Relaxed structures from a DFT study of interstitial O near the interface of SiO2 on Si0.75Ge0.25(110) strained to Si

They can include metastable forms and reference structures, such as a clean host or a free molecule. Learned potentials proposed many of the starting structures, and made any amorphous part.

A periodic cell (Ge24H6O74Si128), relaxed in r2SCAN:
232
Lattice="10.8886 0 0 0 11.5491 0 -0.1192 0.8476 31.2664" pbc="T T T"
Si 1.508 4.111 0.536
Si 1.477 0.327 0.605
Si 7.912 2.163 0.638
Si 7.949 6.082 0.627
Si 1.448 7.905 0.64
Si 2.858 6.049 0.669
Si 2.709 9.886 0.694
Si 6.616 0.213 0.843
Si 2.883 2.205 0.762
Si 6.663 4.138 0.831
Si 6.699 8.044 0.827
Si 8.066 9.941 0.792
Si 9.475 2.203 2.449
Si -0.001 4.122 2.433
Si 10.871 0.303 2.489
Si 9.474 6.025 2.457
Ge -0.005 7.95 2.556
Si 9.52 9.924 2.612
Si 4.014 6.057 2.701
Si 3.964 9.906 2.684
Si 5.323 0.247 2.768
Si 4.024 2.183 2.777
Ge 5.378 4.126 2.803
Ge 5.379 8.003 2.779
Si 1.21 0.27 4.529
Si 8.132 2.192 4.452
Si 1.258 4.158 4.467
Si 8.171 6.042 4.482
Si 6.756 0.287 4.603
Ge 2.585 2.198 4.631
Si 2.64 6.047 4.581
Si 1.269 7.941 4.598
Ge 2.613 9.899 4.622
Ge 8.159 9.904 4.59
Si 6.828 4.127 4.653
Si 6.799 7.947 4.66
Si 10.817 0.242 6.495
Si 5.422 0.251 6.542
Ge 9.431 2.165 6.466
Ge 10.832 4.146 6.465
Si 4.05 6.038 6.479
Si 9.459 6.082 6.455
Si 10.824 7.974 6.534
Si 4.045 9.893 6.549
Ge 4.043 2.203 6.579
Si 5.437 4.139 6.55
Si 5.401 7.968 6.555
Si 9.478 9.887 6.57
Si 8.082 2.181 8.45
Si 1.295 4.099 8.444
Ge 2.677 6.042 8.435
Ge 8.082 6.056 8.413
Ge 1.305 0.263 8.459
Si 6.746 0.257 8.474
Si 2.664 2.215 8.517
Si 6.734 4.095 8.497
Si 1.295 7.986 8.46
Si 6.708 8.001 8.514
Si 2.691 9.865 8.483
Si 8.106 9.893 8.486
Si 9.439 2.175 10.374
Si 10.828 4.073 10.364
Si 4.033 6.074 10.385
Ge 9.499 6.053 10.388
Si -0.027 8.011 10.416
Si 9.471 9.892 10.404
Ge 5.347 11.796 10.42
Si 10.812 11.812 10.427
Si 3.966 2.193 10.457
Ge 5.374 4.115 10.471
Si 5.381 7.98 10.466
Si 3.978 9.849 10.454
Si 8.05 2.161 12.283
Si 1.262 4.088 12.299
Ge 2.62 6.054 12.284
Si 2.633 2.181 12.388
Si 6.733 4.085 12.443
Ge 8.083 6.048 12.372
Si 1.26 8.012 12.392
Si 6.696 7.984 12.427
Si 2.661 9.893 12.415
Ge 8.121 9.885 12.381
Si 1.293 11.798 12.356
Si 6.712 11.804 12.371
Ge 9.408 2.166 14.213
Si 10.744 4.095 14.171
Ge 4.042 6.068 14.245
Si 4.026 2.172 14.294
Si 9.465 6.059 14.301
Ge -0.036 11.766 14.35
Si 5.383 11.822 14.309
Si 5.382 4.08 14.383
Si 5.382 8.021 14.392
Si 10.828 7.965 14.353
Si 9.437 9.84 14.383
Si 4.002 9.913 14.383
Si 1.284 4 15.975
Si 2.521 5.921 16.025
Si 2.75 2.175 16.244
Ge 8.035 6.049 16.218
Si 6.744 11.836 16.229
Ge 8.153 2.219 16.278
Si 8.025 9.883 16.281
Si 1.364 11.824 16.307
Si 6.669 4.114 16.374
Ge 1.288 7.953 16.369
Si 6.614 7.988 16.417
Si 2.719 9.907 16.39
O 3.4 5.372 17.289
Si 0.171 4.17 17.98
Si 9.708 2.276 18.125
Si 9.492 5.901 18.059
Si 4.096 2.237 18.214
Si 9.394 9.957 18.175
Si -0.018 11.774 18.211
Si 5.487 11.916 18.19
Si 10.633 7.948 18.251
Si 4.028 10.162 18.387
Si 5.547 4.059 18.503
Si 5.336 8.212 18.504
Si 3.88 5.615 18.826
O 4.087 7.227 18.864
O 8.579 5.396 19.348
H 3.172 2.111 19.383
O 1.056 4.296 19.389
O 8.808 2.639 19.454
O 6.476 11.803 19.513
O 8.559 10.163 19.59
O 0.824 11.593 19.616
O 6.534 3.814 19.798
O 6.349 7.89 19.77
O 3.176 10.452 19.777
Si 8.122 3.99 20.018
Si 2.098 5.19 20.277
Si 0.471 7.878 20.462
Si 7.466 10.96 20.471
Si 1.784 10.708 20.575
O 1.413 6.58 20.765
O 1.178 9.257 20.938
H 10.127 7.742 21.26
Si 6.241 8.302 21.336
O 6.698 9.852 21.378
O 8.559 4.069 21.544
O 8.136 11.998 21.509
O 2.508 4.392 21.624
O 4.739 8.228 21.965
O 1.906 11.503 21.967
O 7.115 7.297 22.275
O 3.196 2.059 22.636
O 4.987 4.008 22.557
Si 3.402 3.659 22.73
Si 7.772 0.902 23.017
O 6.657 2.061 23.031
Si 8.843 4.641 23.005
O 9.275 6.21 23.048
Si 2.12 0.986 23.189
Si 8.185 7.323 23.509
Si 6.13 3.472 23.592
O 10.071 3.819 23.628
Si 4.522 8.356 23.572
O 0.788 1.756 23.695
O 8.502 8.912 23.714
O 9.109 1.365 23.762
O 7.414 4.445 23.771
O 7.128 11.222 23.812
O 3.265 9.286 23.931
Si 10.289 2.34 24.246
O 2.969 4.074 24.245
O 4.187 6.886 24.192
O 5.886 8.971 24.214
Si 7.291 9.76 24.429
O 2.702 11.752 24.481
H 0.413 9.145 24.73
O 0.817 10.013 24.771
Si 2.41 10.227 24.94
O 5.387 3.342 25.037
O 7.856 6.868 25.051
Si 3.922 3.83 25.545
Si 3.652 6.731 25.722
O 2.049 7.018 25.821
O 10.167 2.51 25.859
O 7.596 9.952 26.004
O 10.32 7.145 26.1
O 9.08 4.878 26.341
O 4.008 5.263 26.3
Si 8.837 6.478 26.286
H 6.667 0.741 26.497
O 3.289 2.705 26.502
O 2.867 9.98 26.48
O 4.435 7.862 26.557
Si 0.841 7.044 26.9
Si 9.477 3.444 26.986
Si 6.762 10.926 27.014
O 5.297 10.312 27.205
Si 4.087 9.274 27.272
O 8.135 2.803 27.636
O 8.171 7.045 27.64
O 1.386 1.319 27.767
O 0.94 5.744 27.828
Si 2.666 2.288 27.923
O 1.004 8.3 27.887
O 10.476 3.617 28.248
O 7.472 10.92 28.467
O 9.872 12.049 28.536
O 2.192 3.627 28.707
O 9.677 9.451 28.698
O 3.751 1.485 28.821
Si 0.824 4.482 28.809
O 3.847 8.869 28.824
O 7.384 4.962 28.922
Si 0.549 12.137 28.938
Si 7.451 3.364 28.995
Si 7.438 6.561 28.99
Si 0.351 9.194 29.044
O 5.926 2.856 29.075
O 5.93 7.157 29.071
O 1.115 10.624 29.102
Si 8.937 10.839 29.092
Si 4.764 7.989 29.836
Si 4.798 2.066 29.907
O 8.301 2.918 30.314
O 0.583 4.92 30.346
O 8.32 6.989 30.294
O 0.671 1.344 30.368
O 0.465 8.529 30.511
O 3.783 6.981 30.644
O 8.877 10.926 30.701
O 5.513 0.904 30.771
O 5.501 9.013 30.846
H 3.539 10.75 30.823
O 3.985 3.045 30.906
H 5.57 5.028 30.979

A periodic cell (Ge24H6O74Si128), relaxed in r2SCAN:
232
Lattice="10.8886 0 0 0 11.5491 0 -0.1192 0.8476 31.2664" pbc="T T T"
Si 1.509 4.108 0.54
Si 1.491 0.334 0.61
Si 7.932 2.17 0.624
Si 7.966 6.087 0.626
Si 1.462 7.911 0.647
Si 2.862 6.049 0.672
Si 2.724 9.893 0.695
Si 6.632 0.224 0.843
Si 2.899 2.213 0.764
Si 6.682 4.144 0.828
Si 6.713 8.046 0.834
Si 8.076 9.945 0.798
Si 9.495 2.211 2.445
Si 0.019 4.129 2.449
Si 0.004 0.313 2.496
Si 9.495 6.033 2.457
Ge 0.015 7.96 2.565
Si 9.541 9.934 2.612
Si 4.026 6.057 2.706
Si 3.986 9.914 2.684
Si 5.345 0.257 2.771
Si 4.043 2.19 2.78
Ge 5.399 4.131 2.801
Ge 5.393 8.004 2.784
Si 1.236 0.279 4.533
Si 8.158 2.201 4.453
Si 1.282 4.167 4.485
Si 8.198 6.05 4.484
Si 6.782 0.297 4.605
Ge 2.612 2.207 4.639
Si 6.854 4.137 4.649
Si 2.666 6.054 4.598
Si 1.296 7.95 4.604
Ge 2.641 9.909 4.626
Ge 8.182 9.912 4.59
Si 6.823 7.954 4.66
Si 5.455 0.264 6.549
Si 10.847 0.253 6.499
Ge 9.46 2.176 6.468
Ge -0.025 4.156 6.49
Si 5.47 4.153 6.548
Si 4.078 6.049 6.499
Si 9.489 6.091 6.458
Si 10.854 7.983 6.541
Ge 4.077 2.217 6.582
Si 5.432 7.978 6.559
Si 4.078 9.904 6.552
Si 9.507 9.896 6.569
Ge 8.121 6.066 8.421
Ge 1.35 0.281 8.453
Si 6.785 0.271 8.481
Si 2.703 2.232 8.522
Si 8.122 2.197 8.458
Si 1.329 4.113 8.477
Si 6.768 4.109 8.491
Ge 2.713 6.055 8.468
Si 1.327 7.995 8.467
Si 6.743 8.009 8.514
Si 2.723 9.873 8.483
Si 8.142 9.904 8.487
Si -0.023 0.291 10.419
Si 9.486 2.198 10.383
Si -0.003 4.096 10.421
Si 4.055 6.085 10.438
Ge 9.543 6.064 10.397
Si 0.017 8.023 10.43
Si 9.537 9.922 10.384
Ge 5.372 11.802 10.418
Si 4.001 2.206 10.465
Ge 5.404 4.131 10.457
Si 5.421 7.986 10.467
Si 4.013 9.852 10.451
Si 8.059 2.164 12.263
Ge 8.199 9.934 12.348
Si 2.669 2.192 12.399
Si 1.304 4.099 12.391
Si 6.762 4.102 12.417
Ge 2.684 6.072 12.392
Ge 8.136 6.054 12.384
Si 1.306 8.018 12.411
Si 6.806 8.037 12.376
Si 2.701 9.902 12.413
Si 1.339 11.808 12.354
Si 6.73 11.814 12.368
Ge 9.39 2.094 14.198
Si 10.736 3.997 14.245
Si 4.031 2.216 14.318
Si 5.407 4.128 14.345
Si 9.525 6.016 14.317
Ge 4.263 6.239 14.258
Si 5.551 8.174 14.337
Ge 0 11.741 14.338
Si 5.405 11.873 14.317
Si -0.024 7.939 14.362
Si 9.483 9.825 14.364
Si 4.032 9.962 14.382
O 2.186 5.005 15.614
Si 1.236 3.779 16.109
Ge 8.075 6.056 16.204
Si 2.94 6.32 16.204
Si 2.753 2.047 16.279
Ge 8.17 2.184 16.275
Si 6.726 4.1 16.279
Si 8.094 9.927 16.266
Si 1.319 11.785 16.344
Si 6.732 11.823 16.261
Ge 1.297 8.018 16.384
Si 6.716 8.043 16.388
Si 2.713 9.922 16.382
Si 0.168 4.182 18.102
Si 9.506 5.939 18.068
Si 4.085 2.179 18.229
Si 9.635 2.321 18.193
Si 5.419 4.115 18.245
Si 4.053 6.03 18.229
Si 9.404 9.97 18.191
Si 5.44 11.808 18.227
Si 10.661 7.976 18.272
Si -0.047 11.807 18.286
Si 5.316 7.972 18.376
Si 3.997 9.984 18.391
H 3.174 2.161 19.413
O 8.576 2.742 19.389
O 8.569 5.5 19.36
O 1.054 4.339 19.501
O 6.431 11.749 19.544
O 6.35 4.106 19.617
O 3.082 6.027 19.558
O 8.504 10.1 19.572
O 0.853 11.597 19.65
O 6.141 7.717 19.801
O 3.116 10.265 19.769
Si 7.933 4.126 19.947
Si 1.912 5.354 20.437
Si 7.419 10.878 20.477
Si 0.272 7.932 20.553
Si 1.771 10.654 20.6
O 0.999 6.55 21.029
O 1.068 9.263 21.029
H 9.836 7.968 21.201
Si 6.12 8.216 21.335
O 6.638 9.749 21.335
O 8.262 4.135 21.504
O 8.095 11.913 21.518
O 2.53 4.53 21.669
O 4.633 8.224 21.995
O 1.985 11.475 21.964
O 6.997 7.233 22.299
O 3.125 2.119 22.594
O 4.977 4.004 22.586
Si 3.381 3.709 22.742
Si 7.719 0.851 23.014
O 6.626 2.032 23.019
Si 8.738 4.614 22.952
O 9.197 6.175 23.016
Si 2.111 0.997 23.166
O 9.988 3.734 23.445
Si 8.113 7.292 23.49
O 0.735 1.711 23.639
Si 6.103 3.433 23.616
Si 4.451 8.351 23.603
O 8.429 8.885 23.665
O 9.058 1.289 23.776
O 7.391 4.39 23.846
O 7.036 11.185 23.797
O 3.209 9.293 23.976
Si 10.235 2.308 24.177
O 4.129 6.876 24.214
O 5.827 8.943 24.239
O 2.95 4.078 24.269
Si 7.236 9.727 24.416
O 2.703 11.792 24.476
H 0.361 9.239 24.842
O 0.789 10.097 24.819
O 7.833 6.866 25.049
Si 2.389 10.278 24.97
O 5.353 3.288 25.055
Si 3.904 3.818 25.564
Si 3.621 6.715 25.749
O 10.145 2.555 25.784
O 2.017 6.978 25.848
O 7.591 9.93 25.98
O 10.301 7.179 26.113
O 9.089 4.902 26.332
O 4.012 5.251 26.319
Si 8.822 6.496 26.281
H 6.686 0.724 26.487
O 3.261 2.701 26.519
O 2.858 10.024 26.505
O 4.386 7.862 26.579
Si 9.473 3.455 26.95
Si 0.815 7.049 26.924
Si 6.769 10.906 26.998
O 5.301 10.301 27.188
Si 4.072 9.287 27.282
O 8.132 2.816 27.609
O 8.151 7.057 27.635
O 1.374 1.323 27.785
Si 2.65 2.294 27.945
O 0.882 5.767 27.877
O 1.016 8.316 27.892
O 10.478 3.596 28.215
O 7.475 10.893 28.453
O 9.864 12.046 28.542
O 2.178 3.641 28.719
O 9.684 9.444 28.702
O 3.74 1.496 28.841
Si 0.796 4.476 28.822
O 3.852 8.896 28.841
O 7.382 4.967 28.912
Si 7.455 3.368 28.976
Si 7.431 6.566 28.988
Si 0.538 12.141 28.955
O 5.931 2.853 29.061
O 5.925 7.163 29.074
Si 0.358 9.198 29.056
O 1.112 10.632 29.124
Si 8.935 10.828 29.09
Si 4.768 8.002 29.844
Si 4.805 2.076 29.909
O 8.307 2.924 30.296
O 8.322 6.992 30.287
O 0.66 1.35 30.384
O 0.551 4.886 30.367
O 0.474 8.529 30.521
O 3.787 6.991 30.649
O 8.872 10.919 30.698
O 5.524 0.915 30.774
H 3.553 10.757 30.824
O 4.004 3.063 30.911
O 5.514 9.018 30.854
H 5.589 5.04 30.977

A periodic cell (Ge24H6O74Si128, charge -1, net moment 1 μB), relaxed in r2SCAN:
232
Lattice="10.8886 0 0 0 11.5491 0 -0.1192 0.8476 31.2664" pbc="T T T"
Si 1.493 0.328 0.606
Si 1.504 4.079 0.562
Si 1.454 7.902 0.634
Si 7.919 2.17 0.677
Si 2.847 6.032 0.683
Si 7.946 6.078 0.685
Si 2.718 9.886 0.695
Si 2.9 2.2 0.802
Si 6.706 8.054 0.836
Si 8.084 9.948 0.801
Si 6.632 0.218 0.89
Si 6.657 4.139 0.864
Si 10.876 0.331 2.479
Si 9.481 2.229 2.467
Si 0.003 4.141 2.455
Si 9.484 6.046 2.484
Ge 0.001 7.976 2.552
Si 9.529 9.95 2.617
Si 3.995 6.079 2.718
Si 3.963 9.934 2.686
Si 5.329 0.269 2.799
Si 4.029 2.2 2.812
Ge 5.362 4.151 2.821
Ge 5.367 8.027 2.771
Si 1.199 0.318 4.52
Si 8.134 2.239 4.459
Si 1.254 4.204 4.496
Si 8.17 6.085 4.492
Si 6.762 0.336 4.624
Si 2.629 6.093 4.604
Si 1.264 7.989 4.599
Si 6.795 7.99 4.645
Ge 8.155 9.948 4.591
Ge 2.604 9.95 4.616
Ge 2.576 2.241 4.653
Si 6.827 4.173 4.657
Si 10.805 0.314 6.481
Ge 9.426 2.244 6.473
Si 5.43 4.21 6.545
Ge 10.836 4.22 6.508
Si 4.04 6.107 6.493
Si 9.455 6.148 6.454
Si 5.393 8.039 6.526
Si 10.813 8.045 6.523
Si 4.043 9.969 6.532
Si 5.417 0.327 6.555
Ge 4.032 2.28 6.605
Si 9.468 9.959 6.569
Ge 1.296 0.371 8.437
Ge 2.658 6.133 8.45
Ge 8.073 6.138 8.395
Si 1.288 8.085 8.435
Si 2.671 9.97 8.446
Si 6.738 0.364 8.487
Si 8.078 2.284 8.456
Si 1.282 4.189 8.507
Si 6.719 4.187 8.483
Si 6.705 8.093 8.466
Si 8.091 9.994 8.478
Si 2.656 2.314 8.553
Ge 5.326 0.376 10.424
Si 10.819 0.405 10.4
Si 9.437 2.301 10.369
Ge 5.342 4.227 10.441
Si 4.002 6.186 10.41
Ge 9.508 6.152 10.354
Si 5.343 8.104 10.375
Si 10.844 8.128 10.378
Si 3.954 9.98 10.403
Si 9.481 10.037 10.376
Si 3.931 2.313 10.511
Si 10.845 4.177 10.465
Si 6.733 8.166 12.242
Si 1.28 0.404 12.328
Si 8.035 2.308 12.251
Ge 2.59 6.178 12.334
Ge 8.039 6.192 12.276
Si 1.245 8.143 12.335
Si 2.622 10.037 12.341
Ge 8.134 10.071 12.344
Si 6.685 0.422 12.374
Si 6.711 4.22 12.385
Si 2.617 2.324 12.482
Si 1.233 4.22 12.482
Si 5.418 8.22 14.131
Ge 9.346 2.323 14.21
Ge 4.106 6.248 14.213
Si 9.374 6.219 14.204
Ge -0.039 0.423 14.326
Si 5.325 0.443 14.307
Si 5.377 4.229 14.325
Si 10.789 8.084 14.251
Si 9.468 10.008 14.337
Si 3.991 10.068 14.254
Si 3.969 2.375 14.443
Si 10.668 4.288 14.372
Ge 7.921 6.229 16.09
Si 6.588 8.179 16.14
Ge 1.316 8.138 16.178
Si 8.044 10.003 16.205
Si 2.65 10.118 16.2
Si 6.674 11.876 16.222
Si 1.396 0.489 16.271
Ge 8.05 2.253 16.265
Si 6.676 4.218 16.265
Si 3.219 6.748 16.331
Si 2.93 2.241 16.591
Si -0.057 4.293 16.739
O 3.101 5.349 17.199
Si 2.023 4.182 17.584
Si 4.77 7.952 17.619
Si 9.57 6.044 17.714
Si 9.854 2.389 17.836
Si 10.754 8.02 18.049
Si 9.475 9.985 18.045
Si 0.024 11.838 18.122
Si 3.861 10.058 18.219
Si 5.516 11.694 18.246
Si 5.742 4.117 18.437
Si 4.382 2.15 18.454
O 1.905 4.298 19.229
O 8.964 5.531 19.16
Si 5.027 6.256 19.189
O 9.43 2.911 19.34
O 6.974 3.78 19.5
O 8.773 10.005 19.541
O 6.504 11.336 19.508
O 3.028 10.243 19.647
O 0.781 11.599 19.582
H 3.497 2.112 19.656
Si 8.507 4.138 19.837
O 3.653 6.131 20.058
O 6.176 6.845 20.207
Si 0.332 7.82 20.326
Si 2.297 5.344 20.413
Si 7.556 10.554 20.43
Si 1.689 10.613 20.498
O 1.161 6.458 20.681
O 1.003 9.197 20.902
H 9.922 7.687 21.013
O 6.903 9.261 21.153
O 8.737 4.274 21.404
Si 6.22 7.833 21.468
O 8.097 11.636 21.508
O 2.493 4.493 21.769
O 1.901 11.376 21.912
O 4.744 8.15 22.07
O 4.981 3.867 22.509
O 3.071 2.025 22.561
O 7.004 7.01 22.619
Si 3.386 3.602 22.748
O 6.658 1.913 22.88
Si 7.723 0.705 22.951
Si 8.911 4.586 22.951
Si 2.084 0.88 23.129
O 9.334 6.139 23.213
Si 6.166 3.325 23.493
O 10.068 3.649 23.55
O 7.463 4.279 23.638
O 9.051 1.198 23.706
O 0.719 1.551 23.689
Si 8.185 7.18 23.698
Si 4.508 8.26 23.664
O 8.456 8.789 23.804
O 7.023 11.076 23.78
O 3.227 9.175 23.966
Si 10.224 2.181 24.209
H 0.404 9.524 24.193
O 3.039 3.946 24.299
O 4.183 6.78 24.257
O 5.834 8.885 24.369
O 2.728 11.66 24.406
Si 7.249 9.663 24.494
O 5.479 3.208 24.972
O 0.846 9.833 24.986
Si 2.431 10.164 24.97
O 7.836 6.74 25.217
Si 4.044 3.709 25.556
O 10.079 2.376 25.82
Si 3.685 6.601 25.793
O 2.082 6.83 25.91
O 7.622 9.96 26.035
O 10.339 7.045 26.129
O 4.138 5.138 26.323
O 9.113 4.772 26.394
Si 8.884 6.371 26.394
O 3.443 2.583 26.531
O 2.936 9.974 26.497
H 6.563 12.244 26.503
O 4.421 7.773 26.616
Si 0.848 6.985 26.941
Si 9.487 3.319 27
Si 6.76 10.902 27.051
Si 4.101 9.2 27.313
O 5.352 10.187 27.294
O 1.442 1.28 27.739
O 8.143 2.725 27.686
O 8.264 6.982 27.746
Si 2.727 2.238 27.929
O 0.866 5.734 27.944
O 1.02 8.284 27.872
O 10.544 3.48 28.216
O 7.508 10.974 28.477
O 9.919 12.048 28.536
O 2.241 3.614 28.641
O 9.693 9.458 28.701
Si 0.835 4.399 28.823
O 3.756 1.437 28.887
O 7.386 4.916 28.942
O 3.829 8.803 28.859
Si 0.601 12.121 28.926
Si 7.457 3.319 29.031
Si 0.369 9.18 29.031
O 5.929 2.817 29.1
Si 7.459 6.511 29.056
O 5.954 7.123 29.099
O 1.147 10.603 29.088
Si 8.971 10.854 29.102
Si 4.781 7.951 29.867
Si 4.803 2.049 29.956
O 0.738 1.347 30.342
O 8.31 2.899 30.351
O 0.585 4.773 30.373
O 8.333 6.94 30.357
O 0.48 8.518 30.499
O 3.815 6.945 30.689
O 8.897 10.942 30.709
O 5.518 0.896 30.826
O 5.524 9.006 30.837
H 3.543 10.751 30.82
O 3.991 3.053 30.928
H 5.593 5.032 30.989

A periodic cell (Ge24H6O74Si128, charge -2), relaxed in r2SCAN:
232
Lattice="10.8886 0 0 0 11.5491 0 -0.1192 0.8476 31.2664" pbc="T T T"
Si 1.478 0.287 0.615
Si 1.475 4.035 0.556
Si 1.437 7.858 0.638
Si 7.903 2.118 0.66
Si 2.825 5.98 0.673
Si 7.927 6.025 0.709
Si 2.701 9.841 0.696
Si 2.882 2.159 0.789
Si 8.07 9.899 0.814
Si 6.611 0.167 0.859
Si 6.641 4.083 0.865
Si 6.695 8.004 0.856
Si 10.866 0.273 2.486
Si 9.465 2.167 2.456
Si 10.875 4.079 2.45
Si 9.475 5.99 2.489
Ge -0.009 7.92 2.555
Si 9.516 9.894 2.624
Si 3.987 6.019 2.696
Si 3.953 9.877 2.682
Si 5.323 0.21 2.781
Si 4.018 2.141 2.793
Ge 5.352 4.088 2.822
Ge 5.355 7.969 2.782
Si 1.206 0.251 4.513
Si 8.13 2.173 4.453
Si 1.26 4.14 4.469
Si 8.166 6.029 4.494
Si 6.763 0.274 4.604
Ge 2.577 2.175 4.637
Si 6.834 4.114 4.647
Si 2.629 6.028 4.578
Si 1.268 7.924 4.585
Si 6.794 7.931 4.644
Ge 2.607 9.882 4.617
Ge 8.152 9.886 4.59
Si 4.067 6.057 6.44
Si 9.469 6.094 6.441
Si 10.823 0.25 6.475
Si 5.438 0.268 6.542
Ge 9.442 2.18 6.463
Si 5.453 4.16 6.535
Ge 10.842 4.159 6.468
Si 5.407 7.986 6.53
Si 10.831 7.983 6.514
Si 4.062 9.919 6.529
Ge 4.063 2.228 6.565
Si 9.492 9.901 6.552
Ge 1.332 0.321 8.42
Si 1.323 4.147 8.423
Ge 2.694 6.089 8.382
Ge 8.095 6.097 8.386
Si 1.329 8.046 8.414
Si 6.777 0.307 8.459
Si 8.104 2.228 8.454
Si 2.688 2.267 8.499
Si 6.758 4.138 8.46
Si 6.738 8.059 8.456
Si 2.718 9.925 8.458
Si 8.129 9.941 8.46
Ge 9.556 6.131 10.334
Si 4.071 6.158 10.308
Si 9.527 9.989 10.337
Ge 5.396 0.336 10.411
Si -0.026 0.353 10.389
Si 4.002 2.267 10.418
Si 9.486 2.258 10.361
Si -0.016 4.14 10.351
Ge 5.4 4.188 10.422
Si 0.011 8.097 10.36
Si 5.415 8.056 10.383
Si 4.027 9.936 10.398
Ge 2.648 6.151 12.184
Si 1.35 0.358 12.298
Si 8.148 2.304 12.304
Si 1.324 4.181 12.278
Ge 8.139 6.14 12.305
Si 1.3 8.121 12.309
Si 6.776 8.099 12.277
Si 2.706 9.99 12.345
Ge 8.15 10.027 12.278
Si 6.78 0.412 12.351
Si 2.695 2.275 12.359
Si 6.786 4.195 12.366
Ge 4.135 6.192 14.067
Si 9.545 6.168 14.214
Si 10.781 8.132 14.198
Si 5.465 8.152 14.201
Si 5.458 0.393 14.297
Si 4.106 2.294 14.257
Ge 9.531 2.38 14.26
Si 5.455 4.202 14.301
Si 0.076 4.298 14.257
Si 4.065 10.038 14.3
Si 9.448 10.029 14.268
Ge 0.003 11.927 14.281
Si 2.74 6.369 15.928
Si 1.615 4.321 16.065
Ge 8.123 6.162 16.121
Si 1.384 0.486 16.229
Si 2.855 2.33 16.226
Si 6.704 8.117 16.193
Ge 1.213 8.166 16.159
Si 8.082 10.016 16.183
Si 2.659 10.087 16.222
Ge 8.243 2.341 16.34
Si 6.747 4.232 16.271
Si 6.785 11.949 16.251
O 3.823 6.783 17.092
Si 4.9 7.907 17.733
Si 0.372 4.351 17.977
Si 9.586 6.002 17.964
Si 9.476 10.039 18.051
Si 4.166 2.282 18.21
Si 9.894 2.436 18.156
Si 10.722 8.047 18.154
Si 3.898 10.023 18.212
Si 5.424 11.796 18.17
Si 0.052 11.882 18.163
Si 5.637 4.139 18.378
O 8.651 5.504 19.248
O 1.319 4.563 19.339
Si 4.968 6.234 19.281
H 3.214 2.255 19.365
O 8.611 10.159 19.456
O 6.318 11.509 19.541
O 9.156 2.819 19.594
O 6.729 3.692 19.553
O 0.895 11.651 19.574
O 3.094 10.227 19.674
Si 8.233 4.103 19.949
O 3.459 6.085 19.896
Si 2.095 5.446 20.449
Si 0.323 7.966 20.436
Si 7.383 10.627 20.367
O 5.999 6.651 20.482
Si 1.777 10.679 20.517
O 1.145 6.653 20.956
O 6.761 9.245 20.978
O 1.005 9.337 20.994
H 9.877 7.886 21.075
O 8.405 4.344 21.512
Si 6.114 7.864 21.517
O 7.933 11.617 21.527
O 2.455 4.504 21.719
O 2.007 11.473 21.913
O 4.666 8.27 22.134
O 3.114 2.104 22.638
O 4.961 3.982 22.558
O 6.932 7.161 22.718
Si 3.361 3.699 22.757
O 6.626 1.998 22.906
Si 7.659 0.759 22.952
Si 8.786 4.652 23.02
Si 2.101 0.957 23.15
O 9.246 6.203 23.248
O 10.001 3.709 23.495
O 9.047 1.235 23.611
O 0.706 1.636 23.636
Si 6.111 3.388 23.553
Si 4.457 8.351 23.729
O 7.401 4.331 23.824
Si 8.141 7.282 23.757
O 8.417 8.892 23.868
O 6.983 11.183 23.872
Si 10.191 2.237 24.144
O 3.159 9.235 24.053
O 2.978 4.072 24.297
O 4.17 6.851 24.291
H 0.331 9.647 24.276
O 5.776 8.998 24.433
O 2.671 11.731 24.461
Si 7.202 9.757 24.562
O 5.375 3.207 24.999
Si 2.374 10.242 25.044
O 0.787 9.919 25.075
O 7.801 6.831 25.272
Si 3.954 3.762 25.564
O 10.034 2.417 25.759
Si 3.651 6.644 25.814
O 2.045 6.848 25.909
O 10.314 7.066 26.149
O 7.578 10.028 26.105
O 4.1 5.18 26.346
O 9.075 4.802 26.378
Si 8.857 6.402 26.42
O 3.312 2.634 26.507
H 6.506 0.746 26.625
O 4.361 7.824 26.647
O 2.891 10.045 26.567
Si 9.453 3.34 26.962
Si 0.825 6.99 26.955
Si 6.709 10.941 27.139
Si 4.048 9.24 27.368
O 5.305 10.218 27.363
O 8.12 2.73 27.654
O 1.394 1.271 27.751
O 8.258 6.984 27.788
Si 2.671 2.24 27.928
O 0.852 5.732 27.949
O 1.01 8.284 27.885
O 10.515 3.488 28.175
O 7.468 10.967 28.56
O 9.881 12.032 28.552
O 2.197 3.599 28.674
O 9.668 9.442 28.698
O 3.741 1.434 28.837
Si 0.794 4.395 28.826
O 7.354 4.898 28.927
O 3.791 8.803 28.905
Si 0.562 12.107 28.942
Si 7.438 3.301 29.015
Si 0.341 9.166 29.046
O 5.915 2.786 29.08
Si 7.431 6.491 29.076
O 5.927 7.108 29.096
O 1.114 10.592 29.103
Si 8.95 10.831 29.135
Si 4.783 2.017 29.931
Si 4.753 7.921 29.882
O 8.296 2.872 30.327
O 0.704 1.327 30.356
O 0.526 4.753 30.374
O 8.307 6.9 30.376
O 0.449 8.491 30.503
O 3.786 6.89 30.669
O 8.921 10.892 30.741
O 5.494 0.854 30.79
H 3.521 10.713 30.817
O 3.968 3.011 30.905
O 5.5 8.956 30.864
H 5.582 4.99 30.986
